Simulation summary

At the ωB97M-V//r2SCAN+rVV10 level, the reaction O-H* + Cu(acac)2 → O-Cu(acac)* + Hacac (first ligand exchange) on α-cristobalite SiO2(101) with 4.9 single silanols per nm² (1.63 nm² cell) (remark: r2SCAN+rVV10 missed its lab check on barriers) shows an activation barrier (from the adsorbed state) of 0.38 eV, a transition-state energy (relative to the separated reactants) of -1.06 eV, a reverse barrier (from the adsorbed products) of 0.05 eV and an overall barrier (largest rise from any state to a later one, desorption included) of 1.55 eV. According to optB88-vdW//r2SCAN+rVV10, the reaction Si-H* + HfCl4 → Si-HfCl3* + HCl on Si(100) (2×1) reconstructed surface with every dimer atom capped by one H (1.18 nm² of surface per supercell) (remark: r2SCAN+rVV10 missed its lab check on barriers) has an activation barrier (from the adsorbed state) of 1.72 eV and a transition-state energy (relative to the separated reactants) of 1.15 eV.